DFT results

Boltzmann equation in r²SCAN, with As's mass set to 209 gives barium mercury arsenide (BaHg₂As₂) (I4₁/amd) (temperature: 300, mass of: As, mass: 209.0) a relative coherence contribution to the lattice thermal conductivity at 300 K (BTE, r2SCAN, one element's mass changed) of 8.14 %, a four-phonon contribution to the total scattering rate of heat-carrying phonons at 300 K with one element's mass modified (BTE, r2SCAN) of 16.2 %, a κ-weighted median phonon MFP at 300 K with mass substitution on one element (Boltzmann transport, r2SCAN meta-GGA) of 14.9 nm, a κ_L along a at 300 K (BTE, r2SCAN, one element's mass modified) of 1.84 W/(m K), a r2SCAN lattice thermal conductivity κ_lat in the b direction at 300 K from the Boltzmann transport equation with one element's mass altered of 1.84 W/(m K) and a c-axis lattice thermal conductivity at 300 K from the Boltzmann transport equation in r2SCAN with the atomic mass of one element altered of 0.82 W/(m K).